With ωB97X-D3(BJ), we obtain for gaseous CH3Br⁻ (doublet, in loosely held pieces, anion of: bromomethane) a vibrational zero-point energy of 0.837 eV, a harmonic wavenumber of the lowest-frequency vibration of 93 cm-1 and a largest harmonic wavenumber of 3276 cm-1.
With r2SCAN+rVV10, we obtain for Al(CH3)3 on Ge(111) with every top-layer Ge atom capped by one Cl (undissociated, 0.80 molecules/nm²) a smallest interatomic distance between non-bonded adsorbate Al and surface Cl atoms of 3.69 Å.
With r2SCAN+rVV10, we obtain for monoclinic (P21/c) HfO2 with N on 1.56% of the anion sites and F on 1.56% of the anion sites (σ = 0, Hf32O62NF supercell) an ECN of F of 2.9 and a mean bond length around F of 2.205 Å.
Calculations on gaseous PhCOOH⁺ (doublet, cation of: benzoic acid) with ωB97X-D3(BJ) yield a Hirshfeld charge summed over the atoms of the OH moiety of 0.08 e, a lowest Hirshfeld net atomic charge for carbon with no bonded hydrogen neighbour of 0.03 e, a maximum partial charge (Hirshfeld) on one C with no bonded H neighbors of 0.22 e, a Hirshfeld net atomic charge of the O with no bonded H neighbors of -0.23 e, a lowest CH Hirshfeld group charge of 0.13 e and a Hirshfeld charge of the most positive CH group of 0.24 e.